Computed values

Within r2SCAN+rVV10, monoclinic Tl3ErBr6 (C2) is found to have a mean atomic volume of 37 A^3/atom.
monoclinic C3H6N4O3 (C2/c) was studied in r2SCAN+rVV10, where its calculated energy gap equals 4.8 eV.
Within DFT (r2SCAN), cubic ScAg2Zn (F-43m) is found to have a formation energy of -0.2 eV/atom.
monoclinic TlGeSbSe3 (P21/m) was studied in r2SCAN+rVV10, where its 5s-projected electron count per Sb site in the occupied bands equals 1.9, its VBM-referenced center of mass of the occupied Sb 5s partial DOS equals -8.29 eV, its 5p-projected electron count per Sb site in the occupied bands equals 2.4, its 4p-projected electron count per Se site in the occupied bands equals 4.4 and its VBM-referenced center of mass of the occupied Se 4p partial DOS equals -2.84 eV.
Within DFT (r2SCAN), orthorhombic BaPd5Ge2 (Immm) is found to have a 4p-projected electron count per Ge site in the occupied bands of 2.9 and an E_F-referenced center of mass of the occupied Ge 4p partial DOS of -3.80 eV.
rhombohedral Li2NiCr3O8 (R-3m) was studied in hybrid DFT (HSE06), where its calculated minimum direct band gap equals 0.99 eV.
Within DFT (r2SCAN), orthorhombic Pd3B (Pnma) is found to have a lightness (L*) of 81, a redness (a*) of 2, a CIELAB b* (+ yellow, − blue) of 5 and a CIELAB chroma C* of 5.
Within DFT (r2SCAN), orthorhombic Ni2IrCu (Pmm2) is found to have a saturation magnetization of 0.36 T and a P(E_F) of -39 %.
tetragonal K4Ni3F10 (I4/mmm) was studied in r2SCAN+U, where its Néel point equals 140 K, its mean-field ordering temperature equals 244 K, its T_CW equals -254 K, its magnon band width equals 67 meV and its fastest spin-wave speed equals 23 km s⁻¹.
monoclinic RbH2PO3S (Cm) was studied in r2SCAN shifted to the HSE06 gap, where its real part of the refractive index at 589 nm with the electric field 33° off the a axis equals 1.63, its refractive index n along [010] at λ = 589 nm equals 1.65 and its n at 589 nm along the indicatrix axis 16° from the crystallographic c axis equals 1.77.
Within r2SCAN+rVV10, triclinic C15H17IO3 (P-1) is found to have a 2p-projected electron count per C site in the occupied bands of 2.8, a VBM-referenced center of mass of the occupied C 2p partial DOS of -4.74 eV, a 1s-projected electron count per H site in the occupied bands of 0.7, a VBM-referenced center of mass of the occupied H 1s partial DOS of -4.96 eV, a 2p-projected electron count per O site in the occupied bands of 4.5 and a VBM-referenced center of mass of the occupied O 2p partial DOS of -3.43 eV.
Within r2SCAN+U, monoclinic CsMoP2O7 (P21/c) is found to have an electron density-of-states effective mass of 6.2 m₀, an electron effective density of states (Nc) at room temperature of 3.8e+20 cm^-3, an energy separation to the next conduction band of the same spin of 0.00 eV, an effective mass (holes) of 8.3 m₀, a m*_DOS,h of 13 m₀ and a 300 K effective density of valence-band states N_V of 1.2e+21 cm^-3.
tetragonal RhIrAl2 (P4/mmm) was studied in DFT (r2SCAN), where its free-carrier plasma energy without interband screening equals 4.54 eV, its smallest principal Drude plasma energy ħω_p equals 4.46 eV, its lowest plasmon excitation energy equals 20.13 eV, its total solar absorptance of an opaque surface equals 48 %, its VLT (10 nm film) equals 33 % and its energy width ΔE of the hyperbolic window equals 0.00 eV.
Within DFT (r2SCAN), orthorhombic Hf2Zr6Co3Au (C222) is found to have an elastic stiffness constant C44 of 9.0 GPa, an elastic stiffness constant C55 of 31.7 GPa and an elastic stiffness constant C66 of 26.5 GPa.
orthorhombic Sc6NiRu5 (Immm) was studied in DFT (r2SCAN), where its D(E_F) equals 0.54 per eV per atom.
Within DFT (r2SCAN), orthorhombic Mg5RuZn6 (Cmmm) is found to have an ε_2^inter(0.5 eV) of 73, an ε_2^inter(0.75 eV) of 56, an ε_2^inter(1 eV) of 40, an ε_2^inter(1.25 eV) of 35, an ε_2^inter(1.5 eV) of 40 and an ε_2^inter(2 eV) of 29.
La2Au2As3 (C2/m) was studied in DFT (r2SCAN), where its elastic stiffness constant C46 equals -5.0 GPa.
Within DFT (r2SCAN), orthorhombic Mn5Rh3 (Cmmm) is found to have a D(E_F) of 0.39 per eV per atom.
Within DFT (r2SCAN), La4Ni2InGe4 (C2/m) is found to have a 400–700 nm absorption cross section per volume of a sphere in water in the small-particle limit of 14 μm²/μm³ and a 700–1350 nm absorption cross section per volume of a sphere in water in the small-particle limit of 4.6 μm²/μm³.
Within r2SCAN+rVV10, tetragonal K7O2Cl3 (I4/mmm) is found to have a Bader volume averaged over K sites of 22.2 Å³, a Bader volume averaged over O sites of 19.5 Å³ and a Bader volume averaged over Cl sites of 42.6 Å³.
Within r2SCAN+U, rhombohedral Ni2CrTi3(PO4)6 (R3) is found to have a ΔE to next VB (same spin) of 2.58 eV and a ΔE to VB top of opposite spin of 2.00 eV.
orthorhombic Sr3GeSe4 (Pmm2) was studied in r2SCAN+rVV10, where its shortest Ge–Se distance equals 2.67 angstrom and its shortest Sr–Se distance equals 3.03 angstrom.
Within r2SCAN shifted to the HSE06 gap, TbPO4 (P21/c) (remark: 4f levels left out) is found to have an E_onset (direct absorption, α = 1/μm) of 8.00 eV, a calculated optical absorption onset relative to E_g of 0.23 eV, an E_onset (direct absorption, α = 10/μm) of 8.28 eV, an α at 589 nm (direct transitions only) of 0.00 per μm and a maximum theoretical PV efficiency for a 0.5-micrometer-thick absorber (direct absorption only) of 0.0 %.
Within DFT (r2SCAN), orthorhombic NdZn2 (Imma) is found to have a bulk modulus K of 58 GPa.
Within DFT (r2SCAN), Zr2TcRu (Fm-3m) is found to have a Bader volume averaged over Zr sites of 13.3 Å³, a Bader volume averaged over Tc sites of 21.3 Å³ and a Bader volume averaged over Ru sites of 21.8 Å³.
Mg3Te2Se (Cc) was studied in r2SCAN+rVV10, where its rate of change of the band gap with pressure equals 105 meV/GPa, its calculated volumetric deformation potential of the energy gap equals -4.46 eV, its calculated volume deformation potential of the minimum direct band gap equals -4.46 eV and its K equals 42.3 GPa.
monoclinic K2(SH)(SeH) (Pm) was studied in r2SCAN+SOC, where its spin-orbit-induced spin splitting in the valence band equals 0.00 meV, its conduction-band spin splitting Δ_c equals 0.00 meV and its spin-splitting parameter α of the conduction band equals 0.08 eV Å.
orthorhombic BaMgAg2 (Pmmn) was studied in DFT (r2SCAN), where its ε_2^inter(0.5 eV) equals 39, its ε_2^inter(0.75 eV) equals 26, its ε_2^inter(1 eV) equals 27, its ε_2^inter(1.25 eV) equals 21, its ε_2^inter(1.5 eV) equals 18 and its ε_2^inter(2 eV) equals 9.0.
trigonal LaCrReO6 (P-31c) was studied in r2SCAN+U, where its magnetic moment per atom equals 0.0 Bohr magnetons per atom.
trigonal BaTiP2S8 (P-3) was studied in DFT (r2SCAN), where its electron density-of-states effective mass equals 8.2 m₀, its electron effective density of states (Nc) at room temperature equals 5.9e+20 cm^-3, its energy separation to the next conduction band equals 0.00 eV, its effective mass (holes) equals 1.2 m₀, its m*_DOS,h equals 1.9 m₀ and its 300 K effective density of valence-band states N_V equals 6.6e+19 cm^-3.
perovskite SrOsO3 (Pnma) was studied in DFT (r2SCAN), where its ω_p equals 3.11 eV, its root-mean-square Fermi velocity equals 4.67 ×10⁵ m/s, its figure of merit ρ_0λ equals 24.7 ×10⁻¹⁶ Ω m², its ħω_p,min equals 3.05 eV, its maximum plasma frequency equals 3.20 eV and its best-axis ρλ equals 23.8 ×10⁻¹⁶ Ω m².
Within r2SCAN+U, monoclinic RbCe2Br6 (C2/c) is found to have an average QTAIM charge of Rb of 0.88 e, an average QTAIM charge of Ce of 1.81 e and an average QTAIM charge of Br of -0.75 e.